Task: estimate the HSE06 hybrid DFT result for ScNiPt3Au (R3m, rhombohedral) (remark: doubtful: the cell and its end members may not have kept one structure).
Answer: energy of mixing from ScNi4Au and ScPt4Au in the F-43m structure -65.73 meV/atom